Calculations on YHBrI (space group #186) (-2% [0001] uniaxial strain) with HSE06+D3 yield a calculated direct gap E_g,dir of 4.287 eV, a strain energy E_s of 0.634 meV atom⁻¹ and a uniaxial stress σ (positive in tension) of -0.425 GPa.
With SevenNet-l3i5 (machine-learned potential), we obtain for Mg3Zn3SnO8 (space group C2/m) a volume of 11.0 A^3/atom.
With DSH, we obtain for AlBN2 (space group #8) (-0.75% isotropic strain within the (001) plane) a calculated energy gap of 4.90 eV.
With DFT-LDA, we obtain for Ga3AlPAs3 (space group #38) a minimum optical phonon frequency ω_min at the Γ point (imaginary modes negative) of 58.48 cm-1.
With DFT (PBEsol), we obtain for Ti4AlGeN2 (space group P-6m2) (remark: without LO-TO splitting) a top zone-centre optical mode of 610 cm-1.
Calculations on Pt2Ge3S2Se3 (space group #160) (P = 0.5 GPa) with DFT (PBEsol) yield a calculated density of 8.097 g/cm^3, a ⟨d_NN⟩ of 2.579 Å and an average of the 6 shortest interatomic distances from the Pt site of 2.573 Å.
With vdW-DF3-opt1, we obtain for AlIn2GaO6 (space group #187) an average electron effective mass of 0.23 m₀.
With r2SCAN+rVV10, we obtain for ReNi2 (space group #63) a ΔH_f of -0.02 eV atom⁻¹.
With PET-OMAD-S (machine-learned potential), we obtain for Sn4S5 (space group I4/m) a minimum optical phonon frequency ω_min at the Γ point (imaginary modes negative) of 67.97 cm-1.
With r2SCAN+rVV10, we obtain for Hf3Pt2SSe9 (space group #156) (lattice parameters set to Hf3Zr2SSe9 values) a calculated direct gap E_g,dir of 1.318 eV.
Calculations on MgCd2O3 (space group #164) (+1.5% isotropic strain within the (0001) plane) with M08-HX yield a calculated direct gap E_g,dir of 5.288 eV.
With DFT-LDA, we obtain for RhCu2In (space group P4/mmm) (+2.4% uniaxial strain along [001]) a volume of 13.7 A^3/atom.